First-principles data

Bi1 Hf1 O6 Sb1 (space group P312) | HSE06 hybrid DFT | volume 13.8 Å³ per atom
ScVO3 (space group Pnma) | r2SCAN meta-GGA | density 4.66 g/cm³ | energy above competing phases 39 meV/atom | cohesive energy 6.66 eV/atom
Hg1 Sb2 Se4 (space group C2/m) | r2SCAN+rVV10 | volume 27.9 Å³ per atom
Cu2 K1 O4 V1 (space group I-42m), without spin polarization | r2SCAN meta-GGA | formation energy -1.68 eV per atom
Co2Pd4Pt4Si (space group P4/mmm) | r2SCAN meta-GGA | formation energy -0.21 eV per atom
Mn1 O5 V2 (space group C2/c) | r2SCAN+U | density 4.23 g/cm³ | energy above competing phases 74 meV/atom
Cu2 Mn2 O1 Te2 (space group I4/mmm) | r2SCAN meta-GGA | volume 18.3 Å³ per atom
thallium monotelluride (TlTe) (space group I4/mcm) | HSE06 hybrid DFT | calculated least direct gap 0.87 eV | density 8.02 g/cm³; vs experiment: TlTe (tetragonal, I4/mcm): density = 8.42 g/cm³
Ca2 Cr1 O6 Ru1 (space group P2_1/c) | r2SCAN+rVV10 | volume 10.9 Å³ per atom
Bi2 F17 Fe3 Na2 (space group P-1) | HSE06 hybrid DFT | calculated band gap 3.99 eV
As1 I1 Se1 (space group P3m1) | diffusion Monte Carlo on cohesion (with LDA's fixed nodes) | cohesive energy by diffusion Monte Carlo 2.29 eV per atom
Rb2HfBr6 (space group P-3m1) | HSE06 hybrid DFT | calculated band gap 4.26 eV